Simulation summary

orthorhombic LaMgGa [Pnma, no. 62] / r²SCAN / optical absorption per unit volume of a small spherical particle in water between 400 and 700 nm: 14 μm²/μm³ / optical absorption per unit volume of a small spherical particle in water between 700 and 1350 nm: 3.5 μm²/μm³
monoclinic Cs2RbBAs2 [C2/c, no. 15] / r2SCAN+rVV10 / first-order pressure coefficient of the electronic gap: 17.5 meV/GPa / theoretical dE_g/d ln V: -0.29 eV / theoretical dE_g^dir/d ln V: -0.53 eV / bulk modulus under hydrostatic loading: 16.5 GPa
hexagonal SrIr2Ga9 [P6/mmm, no. 191] / r²SCAN / average Bader volume of Sr: 20.8 Å³ / average Bader volume of Ir: 21.5 Å³ / average Bader volume of Ga: 17.9 Å³
monoclinic AgSbAsO6 [C2/c, no. 15] / r²SCAN / compression modulus: 114 GPa